Calculated properties

Calculations on LiMn3Fe3P4 (P-6m2) with r²SCAN yield a largest atomic moment of 2.81 μB, a magnetisation of 0.89 T, a size of the spin polarisation at Fermi level of 73 % and a lead of parallel spins over the best other order of 9 meV per magnetic atom.